Simulation summary

r²SCAN gives tetragonal SrMg$_{2}$Sn$_{2}$ (No. 139) a density of states within about 0.2 eV of the Fermi energy of 0.401 states/eV per atom, a G$_{H}$ of 5.66 GPa, an E$_{VRH}$ of 16.15 GPa, a c$_{11}$ of 42.87 GPa, a c$_{12}$ of 36.15 GPa and a c$_{13}$ of 30.40 GPa.